Computed values

Task: estimate the ωB97X-D3(BJ) result for the reaction of WO2Cl2 with SiH2Cl2 to form WO2(SiHCl2)Cl and HCl in the gas phase.
Answer: interatomic distance R(W-Si) of the newly created bond in the first product 2.54 Å, W-Si Mayer BO (bond formed, product 1) 0.86, Hirshfeld partial charge on the W atom of the first product 0.67 e, H–Cl internuclear separation for the new bond in the second-listed product 1.28 Å and Mayer bond order of the new H-Cl bond in the second product 0.99